Simulation summary

According to r2SCAN+rVV10//rev-vdW-DF2, the reaction Co(iPr-amd)2(g) + CH3CH2OH(g) → Co(s) + 2 HiPr-amd(g) + CH3CHO(g) (HiPr-amd: N,N'-diisopropylacetamidine, iPr-amd: N,N'-diisopropylacetamidinate) (remark: this method missed its lab check, putting depositions too far uphill) has a ZPE-uncorrected reaction energy (electronic energies only) of -0.34 eV, a reaction free energy at 200 °C with each gas at 1 bar of -1.39 eV, a reaction free energy at 300 °C with each gas at 1 bar of -1.59 eV and a reaction free energy at 400 °C with each gas at 1 bar of -1.80 eV.
According to optB88-vdW//rev-vdW-DF2, the reaction W((CH3)3CN)2(N(CH3)2)2(g) + 2 Zn(C2H5)2(g) → W(s) + 2 Zn(g) + 2 CH3C(CH2)CH3(g) + 4 C2H4(g) + 4 HCN(g) + 7 H2(g) (remark: this method missed its lab check, putting depositions too far uphill) has a ZPE-uncorrected reaction energy (electronic energies only) of 13.20 eV, a reaction free energy at 200 °C with each gas at 1 bar of 0.71 eV, a reaction free energy at 300 °C with each gas at 1 bar of -1.47 eV and a reaction free energy at 400 °C with each gas at 1 bar of -3.65 eV.